DFT results

Within r2SCAN meta-GGA, CoNi₂Cu₂ (R3m) (ε_biax = -0.75% in the (0001) plane) is found to have a lattice constant a of 2.458 Å, a lattice constant c of 30.95 Å, a density of 9.334 g/cm³, a mean distance to the nearest neighbour of 2.456 Å, a shortest distance from Cu to its first shell of neighbours of 2.458 Å and a longest distance from Cu to its first shell of neighbours of 2.549 Å.
Within GLLB-SC, NaCl-type sodium bromide (pressure: 1.5 GPa) is found to have a hole mass (harmonic mean over directions) of 1.120 m_e.
Hf₃Nb₂WN₆ (Cmmm) (pressure: 5 GPa) was studied in GGA-PBEsol, where its lattice constant a equals 4.401 Å, its lattice constant b equals 13.17 Å, its lattice constant c equals 4.407 Å, its density equals 12.86 g/cm³, its mean distance to the nearest neighbour equals 2.188 Å and its shortest distance from N to its first shell of neighbours equals 2.168 Å.
W2Se3Te (P21/m) was studied in optB88-vdW (remark: doubtful: it includes the strain energy of another functional's geometry), where its formation energy equals -0.4 eV per atom.